Calculated properties

formula & method & result \\
\hline
NV⁻ in diamond with cap Si & our DFT code (PBE, 216 sites) & zero-field splitting D 2148 MHz; rhombic fine-structure parameter E 245 MHz; isotropic hyperfine coupling of ¹³C at C1 120 MHz; ¹³C hyperfine dipole–dipole term b at the C1 position 29.6 MHz \\
NV⁻ centre with side-site C and back-site Sn in (+0.5, +0.5, 0)%-strained 3C-SiC & our DFT code (PBE, 216 sites) & zero-field splitting D 758.6 MHz; rhombic fine-structure parameter E 288 MHz; isotropic hyperfine coupling of ¹³C at C1 59.2 MHz \\
NV⁻ center in 3C-SiC with C at a side site under (+2, +1, 0)% strain & VASP (PBE) & zero-field splitting D 1388 MHz; rhombic fine-structure parameter E 508 MHz; isotropic hyperfine coupling of ¹³C at C1 40.5 MHz \\